one adsorbed bismuth atom at a step with a triangular microfacet (B type) on the (111) surface of gold | r2SCAN+rVV10 | dNN(Au) at the step foot 2.85 Å | Bader charge at the foot of the step 0.60 e | absolute value of the Hirshfeld magnetic moment at the step's foot 0.00 μ_B